First-principles data

crystal; case; method; remark; result
gas-phase reaction HfCp2Cl2 + Si(NH2)4 → Hf(NH2)CpCl2 + Si(NH2)3(cyclo[CHCHCHCHCH]); "second reactant: a molecular model of an amino group; surface modeled: silicon nitride"; ωB97M-V//ωB97X-D3(BJ); not checked against measurements; "reaction enthalpy at 298 K 120.6 kJ/mol; Gibbs energy of reaction at 100 °C and 1 bar 100.8 kJ/mol; Gibbs energy of reaction at 200 °C and 1 bar 95.9 kJ/mol; Gibbs energy of reaction at 300 °C and 1 bar 91.1 kJ/mol; Gibbs energy of reaction at 400 °C and 1 bar 86.3 kJ/mol"
metathesis reaction NbHCl4 + AlH3 → NbH2Cl3 + AlH2Cl in the gas phase; -; PBE0-D3(BJ)//ωB97X-D3(BJ); not checked against measurements; reaction enthalpy at 298 K -29.7 kJ/mol
gas-phase conversion of HfCl4 to Hf(CH3CH2O)Cl3 via protonolysis by CH3CH2OH with release of HCl; -; PBE0-D3(BJ)//ωB97X-D3(BJ); the same calculation in ωB97M-V missed its lab check on transition metals' reaction enthalpies; reaction enthalpy at 298 K -4.3 kJ/mol
metathesis reaction GeH4 + SiCl4 → GeH3Cl + SiHCl3 in the gas phase; -; CCSD(T)//ωB97X-D3(BJ); not checked against measurements; reaction enthalpy at 298 K 21.9 kJ/mol
the gas-phase abstraction Co(Me-amd)2 + OH → Co(CH3NC(CH2)NCH3)(Me-amd) + H2O; Me-amd: N,N'-dimethylacetamidinate; PW6B95-D3(BJ)//ωB97X-D3(BJ); "the same calculation in ωB97M-V missed its lab check on transition metals' reaction enthalpies; a ground state's spin is unsure"; reaction enthalpy at 298 K -82.3 kJ/mol
protolysis reaction WBr5(g) + (CH3)2NNH2(g) → W(CH3N(CH3)NH)Br4(g) + HBr(g); -; ωB97M-V//ωB97X-D3(BJ); "this method missed its lab check on transition metals' reaction enthalpies; strong spin-orbit coupling is left out"; "reaction enthalpy at 298 K -72.4 kJ/mol; Gibbs energy of reaction at 100 °C and 1 bar -59.3 kJ/mol; Gibbs energy of reaction at 200 °C and 1 bar -55.9 kJ/mol; Gibbs energy of reaction at 300 °C and 1 bar -52.8 kJ/mol; Gibbs energy of reaction at 400 °C and 1 bar -49.8 kJ/mol"
bimolecular gas-phase abstraction step CH3 + Pt(CH3)2(CO)2 → CH4 + Pt(CH2)(CH3)(CO)2; -; PW6B95-D3(BJ)//ωB97X-D3(BJ); the same calculation in ωB97M-V missed its lab check on transition metals' reaction enthalpies; reaction enthalpy at 298 K -34.7 kJ/mol
vapor-phase conversion of CuCl into CuHBrCl via HBr oxidative addition; -; PW6B95-D3(BJ)//ωB97X-D3(BJ); "the same calculation in ωB97M-V missed its lab check on transition metals' reaction enthalpies; a species has a lower, rearranged form; a species is a high-lying triplet, not what would really form"; reaction enthalpy at 298 K 145.8 kJ/mol
gas-phase conversion of Ta(CH3)(OH)2Cl2 to Ta(OH)3Cl2 via protonolysis by H2O with release of CH4; -; ωB97M-V//ωB97X-D3(BJ); this method missed its lab check on transition metals' reaction enthalpies; "reaction enthalpy at 298 K -141.3 kJ/mol; Gibbs energy of reaction at 100 °C and 1 bar -137.0 kJ/mol; Gibbs energy of reaction at 200 °C and 1 bar -135.8 kJ/mol; Gibbs energy of reaction at 300 °C and 1 bar -134.4 kJ/mol; Gibbs energy of reaction at 400 °C and 1 bar -133.0 kJ/mol"
gas-phase ligand exchange Ti(N(CH3)2)3Cp + AlH3 → TiH(N(CH3)2)3 + AlH2Cp; -; ωB97M-V//ωB97X-D3(BJ); not checked against measurements; "reaction enthalpy at 298 K 58.4 kJ/mol; Gibbs energy of reaction at 100 °C and 1 bar 42.0 kJ/mol; Gibbs energy of reaction at 200 °C and 1 bar 37.7 kJ/mol; Gibbs energy of reaction at 300 °C and 1 bar 33.5 kJ/mol; Gibbs energy of reaction at 400 °C and 1 bar 29.2 kJ/mol"
gas-phase abstraction Ir(acac)(cod) + CH3 → Ir(CH3C(O)CHC(CH2)O)(cod) + CH4; acac: acetylacetonate, cod: 1,5-cyclooctadiene; PW6B95-D3(BJ)//ωB97X-D3(BJ); the same calculation in ωB97M-V missed its lab check on transition metals' reaction enthalpies; reaction enthalpy at 298 K -53.3 kJ/mol
gas-phase ligand exchange Ti(N(CH3)2)4 + Al(CH3)2Cl → Ti(N(CH3)2)3Cl + Al(N(CH3)2)(CH3)2; -; PBE0-D3(BJ)//ωB97X-D3(BJ); not checked against measurements; reaction enthalpy at 298 K -32.3 kJ/mol
the gas-phase protolysis NiH(tmeda)Cl + H2 → NiH2(tmeda) + HCl; tmeda: tetramethylethylenediamine; ωB97M-V//ωB97X-D3(BJ); "this method missed its lab check on transition metals' reaction enthalpies; a ground state's spin is unsure"; "reaction enthalpy at 298 K 135.7 kJ/mol; Gibbs energy of reaction at 100 °C and 1 bar 133.9 kJ/mol; Gibbs energy of reaction at 200 °C and 1 bar 133.5 kJ/mol; Gibbs energy of reaction at 300 °C and 1 bar 133.2 kJ/mol; Gibbs energy of reaction at 400 °C and 1 bar 133.0 kJ/mol"
O-transfer channel of the gas-phase Ir(CH2CHCH2)(CO)3 + N2O reaction leading to IrO(CH2CHCH2)(CO)3 + N2; -; ωB97M-V//ωB97X-D3(BJ); "this method missed its lab check on transition metals' reaction enthalpies; a species has a lower, rearranged form"; "reaction enthalpy at 298 K -3.3 kJ/mol; Gibbs energy of reaction at 100 °C and 1 bar -10.5 kJ/mol; Gibbs energy of reaction at 200 °C and 1 bar -12.0 kJ/mol; Gibbs energy of reaction at 300 °C and 1 bar -13.6 kJ/mol; Gibbs energy of reaction at 400 °C and 1 bar -15.2 kJ/mol"
gas-phase reaction HfCp2Cl2 + cyclo[CH2SiH2CH2SiH2] → Hf(CH2SiH2CH2SiH2(cyclo[CHCHCHCHCH]))CpCl2; "second reactant: a molecular model of a carbosilane ring of two Si; surface modeled: a low-k organosilicate"; ωB97M-V//ωB97X-D3(BJ); not checked against measurements; "reaction enthalpy at 298 K 44.7 kJ/mol; Gibbs energy of reaction at 100 °C and 1 bar 103.4 kJ/mol; Gibbs energy of reaction at 200 °C and 1 bar 120.9 kJ/mol; Gibbs energy of reaction at 300 °C and 1 bar 138.5 kJ/mol; Gibbs energy of reaction at 400 °C and 1 bar 156.1 kJ/mol"
gas-phase conversion of Sn(CH3)4 to Sn(CH3)3(PH2) via protonolysis by PH3 with release of CH4; -; r²SCAN-D4//ωB97X-D3(BJ); -; reaction enthalpy at 298 K -63.5 kJ/mol